When Na2BaHgSb2 (P3m1, trigonal) (element: Hg) is calculated with r²SCAN, the E_bind (least tightly bound Hg atom) is 1.22 eV, the effective volume of the most weakly bound Hg atom is -1.5 Å^3 and the change in total magnetic moment of the cell on removing one Hg atom is 0.00 μB.